Calculated properties

Crystal; Case; Method; Remark; Result
bare Ru(0001) slab; "surface Ru atom (bonded to H and 9 Ru; level with the adsorbate-free surface's top heavy atom; one of 2 alike) beside the adsorbed product of the step Et* → CH2=CH2* + H* (earlier: Et is adsorbed alone), adsorption density 0.99 nm⁻²"; PBEsol ΔSCF on r2SCAN+rVV10 geometries; the product may have lower forms; "ruthenium 3d5/2 electron binding energy below the Fermi level after calibration against a single experimental peak 279.67 eV; Ru 3d5/2 binding energy shift relative to the substrate peak -0.32 eV"
aqueous [Mg(C2H4NO2)(H2O)4]⁺; "octahedral, singlet, ligand bound by 1 amine N and 1 carboxyl O; ligand, in any protonation state: glycinate"; B3LYP-D4/C-PCM with no outer waters; -; max. harmonic vib. freq. 3842 cm⁻¹
Ta_4 cluster on TiN(111) with O at 100% of the next-layer N sites; lowest-energy 2D structure, lying flat; r2SCAN+rVV10; "an idealized termination; the flat form isn't level"; "shortest Ta-Ta internuclear distance in the cluster 2.46 Å; distance to the nearest surface O atom 1.95 Å; net Bader charge of the cluster 3.24 e; ms of the cluster (Hirshfeld, net) 0.6 Bohr magnetons; cluster–support adhesion energy, E_adh (gas-phase cluster fixed in the adsorbed geometry as reference, positive for binding) 9.26 eV"
gaseous AlCl2(Me-amd); name: dichloro(N,N'-dimethylacetamidinato)aluminium; B2GP-PLYP-D3(BJ)//ωB97X-D3(BJ); not checked against measurements; "vertical IE 8.75 eV; adiabatic ionization energy 8.39 eV"
F adatom defect in free-standing monolayer h-BN; -; r2SCAN+rVV10; not checked against measurements; formation energy of the neutral defect relative to gas-phase F2 -0.76 eV
3-layer stack of MoSi2N4 in AbBcBbA CaAbAaC AbBcBbA stacking; stacking order: bottom → top, anions: uppercase; LDA; not checked against measurements; "VB edge position relative to E_vac on the upper side -5.388 eV; CBM vs. vacuum (top surface) -3.813 eV"
O-site H (H_O) in a low-density amorphous InGaZnO4 model (5.24 g/cm³); mean over 4 sites with 1 In + 1 Ga + 1 Zn around the site; HSE06; "a learned potential made the glass; not checked against measurements"; Ea,min of the single hop from H on metal to hydroxyl, q = +1 1.28 eV
m-HfO2; Y_Hf–H_i pair, charge 0, C1 symmetry, local vibrational mode: the 2nd highest of 2, a bend or wag of H across its bond to O; RPBE at r2SCAN's lattice; -; mode frequency (harmonic) 866 cm⁻¹
dissociation of an isolated ReO2H molecule into Re(O)H and O⁻ upon capture of a free electron; -; ωB97M-V//ωB97X-D3(BJ); "not checked against measurements; a ground state's spin is unsure"; thermochemical reaction threshold ΔE(0 K) 5.15 eV
initially bare C-type (bixbyite) Y2O3(111) after HCl adsorption to a surface coverage of 1.5 per square nanometer; 1.94 nm^2 surface supercell; r2SCAN+rVV10; -; "q_Cl from Bader charge analysis, averaged over added Cl with 3 Y in the first coordination shell -0.82 e; average Cl–Y bond length of added Cl bonded to 3 Y 2.936 Å"
Si(100)-(2×1), with one H on each dimer atom, then modified (H replaced by Cl: 6.8 per nm²); recoil ejection of SiCl from the surface, kick along the outward normal to the group SiCl as a whole, which has 3 Si-Si bonds to the surface and whose Si lies 1.94 Å below the highest atom, 1.18 nm² cell at 0 K; r2SCAN molecular dynamics; "this method missed its lab check on differences between elements' cohesive energies; the threshold for a recoil of one of its atoms alone could be quite different"; "threshold recoil energy 9.29 eV; threshold recoil energy divided by the unrelaxed removal energy 1.49"
amorphous SiO2 with 1.4 free OH per nm²; one impact of a neutral 25 eV Ar atom, incident along the normal, on a line that passes 1.52 Å from O 3.6 Å below the top and 1.12 Å from O 6.3 Å below the top, slab at 0 K, depths below the host's highest atom, negative above it; r2SCAN molecular dynamics; "one trajectory, not a mean; a learned potential made the glass"; "projectile nearest-neighbour distance after 37.5 fs 1.91 Å; projectile nearest-neighbour distance after 44.3 fs 2.21 Å; projectile nearest-neighbour distance after 67.5 fs 1.66 Å; projectile nearest-neighbour distance after 129 fs 2.33 Å; projectile nearest-neighbour distance after 250.5 fs 3.18 Å; projectile nearest-neighbour distance after 372 fs 3.01 Å"